First-principles data

compound & symmetry & system & functional & remark & result \\
\hline
α-cristobalite SiO2(101) with 4.9 single silanols per nm² & - & etch step (*O)3SiF + H2O(g) → (*O)2SiF(OH) + *OH (H2O breaking the Si-O back bond; biaxially strained by +4%), 1.76 nm² cell & transition-state theory on RPBE//r2SCAN+rVV10 & r2SCAN+rVV10 missed its lab check on barriers; a higher saddle may lie on the way; the reference surface relaxed to a lower form & log10 of the rate of crossing the barrier in s⁻¹ (from the gas at 1 Torr, per free site, 25 °C) -21.6; log10 of the rate of crossing the barrier in s⁻¹ (from the gas at 1 Torr, per free site, 250 °C) -11.5; log10 of the rate of crossing the barrier in s⁻¹ (from the gas at 1 Torr, per free site, 600 °C) -5.9; log10 of the rate constant of crossing the barrier in s⁻¹ (from the adsorbed state, 25 °C) -16.6; log10 of the rate constant of crossing the barrier in s⁻¹ (from the adsorbed state, 250 °C) -4.1; log10 of the rate constant of crossing the barrier in s⁻¹ (from the adsorbed state, 600 °C) 2.5 \\
surface-hydroxylated m-HfO₂(1̄11) (2.3 OH_t and 2.3 OH_br per nm²) & - & Cl atom (in C2H6ClSi; bonded to Si, and to Hf of the surface) of reacted SiMe2Cl2 (split into C2H6ClSi (on Hf and O) and Cl (on Hf)), coverage 0.76 per nm² & r2SCAN+rVV10 & other products may be lower & bond length Cl-Si 2.15 Å; bond length Cl-Hf (to the surface) 2.81 Å; height above the adsorbate-free surface's top heavy atom 0.9 Å \\
4H-SiC & P6₃mc & complex formed by a C vacancy defect and Sc substituting for Si, 4H polytype, charge 0, spin 1/2, on the hexagonal site of C and the quasi-cubic site of Si, about Cs symmetry, nucleus: C with 4 Si at 1.87 to 1.90 Å, 4.9 Å from the atom with the most spin, mean of 2 alike & PBEsol on HSE06 geometries & - & isotropic ¹³C hyperfine coupling a 16.8 MHz; axial ¹³C hyperfine coupling b (A∥ = a + 2b) 2.78 MHz; net spin on the atom (in its Voronoi cell) 0.032 electrons \\
diamond cubic Si & Fd3̄m & complex formed by a substitutional Zn dopant and a substitutional Se dopant, in its lowest form at each charge & DD-r2SCAN & - & relaxation volume (charge 0) 5.8 Å³; slope of the formation energy with tensile biaxial strain in the (001) plane (charge 0) -45 meV/%; slope of the formation energy with tensile strain under uniaxial stress along [110] (charge 0, minimum over orientations) -24 meV/%; slope of the formation energy with tensile strain under uniaxial stress along [110] (charge 0, maximum over orientations) -18 meV/% \\
reaction H2* + Cl* → HCl* + H* on Al-terminated RuAl(100) precovered with 5.6 Cl per nm² & - & 1.07 nm² cell & optB88-vdW//rev-vdW-DF2 & not checked against measurements; an adsorbed state may be short-lived; the search may have missed a lower arrangement of the layer & reaction energy (each species adsorbed separately) 0.67 eV \\
β-Si₃N₄(0001) surface with 6.0 NH₂/nm² and 6.0 NH/nm² & - & reaction N-ZrCl3* + NH3 + NH3 → N-ZrCl2(NH2)* + NH3·HCl (co-reactant's ligand exchange; following N-H* + ZrCl4 → N-ZrCl3* + HCl; the grafted Zr is bonded to one N and three NH2 of the surface), 1.50 nm² cell & r2SCAN+rVV10 & this method missed its lab check on barriers & activation barrier (from the adsorbed state) 0.60 eV; transition-state energy (relative to the separated reactants) -0.31 eV; reverse barrier (from an intermediate) 0.39 eV \\
clean m-ZrO₂(1̄11) & - & C atom (bonded to O and Co, and to O of the surface) of intact adsorbed CoCp(CO)2, coverage 0.75 per nm² & r2SCAN+rVV10 & - & bond length C-O 1.29 Å; bond length C-Co 1.85 Å; bond length C-O (to the surface) 1.34 Å; height above the adsorbate-free surface's top heavy atom 1.1 Å \\
reaction Ir(hfac)(CO)2* + O* → Ir(CO)2* + CF3C(O)2CHC(CF3)O* on Ir(211) precovered with 5.5 O per nm² & - & 1.82 nm² cell, hfac: hexafluoroacetylacetonate & harmonic transition-state theory on r2SCAN+rVV10//rev-vdW-DF2 & the same calculation in rev-vdW-DF2 missed its lab check on clean surfaces' barriers; the layer rearranges into a higher form than its reference, and a lower one may exist; the barrier may be too high, as the path starts above the reactants' lowest state; the search may have missed a lower arrangement of the layer; the barrier may be too low, as DFT didn't follow the whole path; DFT didn't follow the whole path; may be too fast, as any rise to the separated fragments isn't counted & log10 of the forward rate constant in s⁻¹ (200 °C, per site at unit coverages) -0.9; log10 of the forward rate constant in s⁻¹ (300 °C, per site at unit coverages) 1.6; log10 of the forward rate constant in s⁻¹ (400 °C, per site at unit coverages) 3.4 \\
amorphous phase of In-Ga-Zn-O with 3:2:1 cation stoichiometry & - & O atom (bonded to 3 In, 1 Ga and 1 Zn; 2.83 Å from the defect) at an O vacancy (charge +2; the missing O was bonded to 1 In, 1 Ga and 1 Zn; nearest metals In at 2.2 Å, Ga at 2.5 Å, Zn at 2.7 Å, Zn at 2.7 Å and In at 3.5 Å) & r2SCAN meta-GGA & such values missed their lab check; a learned potential made the glass & quadrupole coupling C_Q of ¹⁷O -4.11 MHz; field-gradient asymmetry η 0.51 \\
clean amorphous Al₂O₃ surface & - & surface Al atom (bonded to 5 O; 2.5 Å below the adsorbate-free surface's top heavy atom) beside intact adsorbed RuCp2, coverage 0.90 per nm² & PBEsol ΔSCF on r2SCAN+rVV10 geometries & its lab check passed, but had no case like this; one small patch, and a learned potential made the glass; its calibration, in a metal, may not carry over; a bond of the surface opens & core-level Al 2p3/2 binding energy (from the vacuum level of the adsorbate-free surface, calibrated to one measured line) 79.93 eV \\
a-HfO₂/a-SiO₂ stack & - & O atom (bonded to 1 Si at 1.64 Å and 2 Hf at 2.30 to 2.31 Å; 3.3 Å from the defect's centre; 0.9 Å into the amorphous HfO2 from the interface) at interstitial H (charge +1; 0.9 Å into the amorphous SiO2 from the interface) in a stack & r2SCAN ΔSCF on HSE06 geometries & atoms' shifts narrowly missed their lab check; one small model of the interface & core-level O 1s binding-energy shift (relative to the mean line inside the amorphous HfO2 without the defect) 1.01 eV \\
an extra Ni atom in amorphous ZrO2 & - & charge 0, mean over cells' lowest sites & r2SCAN meta-GGA & a learned potential made the glass & Bader charge of Ni 0.24 e; net spin moment 0.0 μB \\